First-principles data

With r2SCAN meta-GGA, we obtain for SrPb2Ge2O7 in R-3c a volume of 17.1 Å^3/atom.
With HSE06 hybrid DFT, we obtain for Te8Se in C2 a calculated energy band gap of 0.93 eV.